Simulation summary

We ran r2SCAN+rVV10 on an N atom (bonded to 2 C, and to Ru of the surface) of intact adsorbed pyridine on Ru(0001) (clean surface) (coverage 0.99 per nm²) and found that its nitrogen–carbon bond length is 1.38 Å, its adsorbate–substrate bond distance d(N–Ru) is 2.08 Å and its height along the surface normal, measured from the adsorbate-free slab's topmost heavy atom is 2.1 Å.
When an N atom (in a molecule with no bond to the surface; bonded to 2 C and Si; accepting an H bond from O; one of 2 alike) of intact adsorbed SiMe2(NMe2)2 on amorphous SiO2 surface with OH at an areal density of 4.1 nm⁻² (coverage 0.69 per nm²) is calculated with r2SCAN+rVV10 (remark: one small patch, and a learned potential made the glass; the surface is metastable, as it has a lower form), the nitrogen–carbon bond length is 1.47 Å, the nitrogen–silicon bond length is 1.76 Å, the H···A hydrogen-bond length (accepted from O) is 1.72 Å and the height along the surface normal, measured from the adsorbate-free slab's topmost heavy atom is 1.8 Å.
We ran r2SCAN+rVV10 on an N atom (in C6H18N3Ti; bonded to 2 C and Ti, and to Zn of the surface; one of 2 alike) of reacted Ti(NMe2)4 (split into C6H18N3Ti (on O and Zn) and C2H6N (on Ga)) on clean amorphous InGaZnO4 (coverage 0.86 per nm²) (remark: one small patch, and a learned potential made the glass; other products may be lower) and found that its nitrogen–carbon bond length is 1.48 Å, its nitrogen–titanium bond length is 2.03 Å, its adsorbate–substrate bond distance d(N–Zn) is 2.07 Å and its height along the surface normal, measured from the adsorbate-free slab's topmost heavy atom is 0.5 Å.